[r2SCAN+rVV10] uncovered (111) face of In₂O₃ in its bixbyite form, surface In atom (bonded to 5 O, and to O of the adsorbate; 0.9 Å below the adsorbate-free surface's top heavy atom; one of 2 alike) beside reacted acetylacetone (enol) (split into C5H7O2 (on In) and H (on O)), θ = 0.56 nm⁻² (remark: other products may be lower): shortest bond length In-O = 2.13 Å, longest bond length In-O = 2.31 Å, bond length In-O (to the adsorbate) = 2.20 Å